Simulation summary

Y3O3(OH)Se in C2, (001) surface | r²SCAN+rVV10 | semilocal electron affinity: -0.15 eV | semilocal ionisation energy: 2.34 eV
LiZnSnSbO6 in R3, (11-20) surface | r²SCAN+rVV10 (remark: a learned potential puts a cut that couldn't be used 0.78 J/m² lower) | semilocal electron affinity: 5.23 eV | semilocal ionisation energy: 7.99 eV
Cs4Li3MgSbTe3(001) slab in P4/nmm | r²SCAN+rVV10 | semilocal electron affinity: 0.54 eV | semilocal ionisation energy: 1.75 eV
AgInTe2(110) slab in I-42d | r²SCAN+rVV10 | semilocal electron affinity: 4.47 eV | semilocal ionisation energy: 5.15 eV
CaSi2O5(100) slab in P2_1/c | r²SCAN+rVV10 (remark: about 3.3 eV more on a face of like energy) | semilocal electron affinity: -1.03 eV | semilocal ionisation energy: 4.63 eV
RbLiO(100) slab in Pnma | r2SCAN meta-GGA | semilocal electron affinity: -0.19 eV | semilocal ionisation energy: 2.28 eV
RbTaNb2O8(100) slab in P1 | r²SCAN+rVV10 | semilocal electron affinity: 4.17 eV | semilocal ionisation energy: 7.09 eV
DyAg3Te3 in R-3, (10-11) surface | r²SCAN+rVV10 (remark: a learned potential puts a cut that couldn't be used 0.06 J/m² lower; 4f levels left out) | semilocal electron affinity: 3.69 eV | semilocal ionisation energy: 5.04 eV